GaNi2Al (space group Fm-3m) / MS2 / formation energy from the elements: -0.50 eV atom⁻¹
AgSbSn₂ (space group Imma) / PET-MAD-S 1.6 (machine-learned potential) / formation energy from the elements: 0.18 eV atom⁻¹
Rb2AgCuTe2 (space group P-6m2) / mBEEF / formation energy from the elements: -0.74 eV atom⁻¹
Mg3Pt2In2 (space group R-3m) / DFT (LDA) (remark: doubtful: it includes the strain energy of another functional's geometry) / formation energy from the elements: -0.60 eV atom⁻¹
BiLaO₃ (space group P3̄m1) / rSCAN (remark: doubtful: it includes the strain energy of another functional's geometry) / formation energy from the elements: -2.52 eV atom⁻¹
CoVAl (space group I4mm) / DFT-PBEsol / formation energy from the elements: -0.33 eV atom⁻¹
CGe₆Pb₅ (space group Pm) / DFT-HSE06 / formation energy from the elements: 0.41 eV atom⁻¹
Fe₂Ir₅Ni₂Si (space group P4/mmm) / DFT (LDA) / formation energy from the elements: -0.09 eV atom⁻¹
CoCu₃Ni (space group Imm2) / SOGGA (remark: doubtful: it includes the strain energy of another functional's geometry) / formation energy from the elements: 0.12 eV atom⁻¹
orthorhombic copper germanium selenide / PET-OMat-S (machine-learned potential) / formation energy from the elements: -0.24 eV atom⁻¹ [measured: formation enthalpy = -0.3014 eV/atom (298 K, EMF)]
Mo₃Ta₄W₂ (space group P3̄m1) / RPA@r2SCAN / formation energy from the elements: -0.13 eV atom⁻¹
yttrium monocarbide (YC) (space group Fm3̄m) / RPA@r2SCAN / formation energy from the elements: -0.18 eV atom⁻¹
C₃PSc₄ (space group R3̄m) / DFT-PBEsol / formation energy from the elements: -0.53 eV atom⁻¹
TlSe-type In₀.₅Ga₀.₅Se / PET-OMAD-S (machine-learned potential) / formation energy from the elements: -0.47 eV atom⁻¹
Al2SeS (space group R3m) / PET-OMat-S+D3(BJ) (machine-learned potential) / formation energy from the elements: -0.77 eV atom⁻¹
Ta₃V₅ (space group P4/mmm) / PET-OMAD-S (machine-learned potential) / formation energy from the elements: 0.01 eV atom⁻¹
Cd₂Pb (space group Fm3̄m) / DFT-PBEsol / formation energy from the elements: 0.18 eV atom⁻¹
ZrNb2WC4 (space group C2/m) / r2SCAN+D3(BJ)+SOC / formation energy from the elements: -0.58 eV atom⁻¹
ordered LaSe₀.₈S₀.₂ (space group I4/mmm) / PET-OMAD-S (machine-learned potential) / formation energy from the elements: -1.91 eV atom⁻¹
GdMg₂Pt₉ (space group R3̄m) / PET-OMat-S (machine-learned potential) / formation energy from the elements: -0.63 eV atom⁻¹
AlCaGaNi₂ (space group I4̄m2) / DFT-HSE06 (remark: doubtful: it includes the strain energy of another functional's geometry) / formation energy from the elements: -0.39 eV atom⁻¹
Be₂HgSSe₂ (space group Cmc2₁) / DFT-PBEsol / formation energy from the elements: -0.63 eV atom⁻¹
Cu₁₅Pt (space group P6̄m2) / DFT-PBEsol / formation energy from the elements: -0.02 eV atom⁻¹
Cd₃Hg₂Se₆Sn (space group C2) / DFT-PBEsol / formation energy from the elements: -0.37 eV atom⁻¹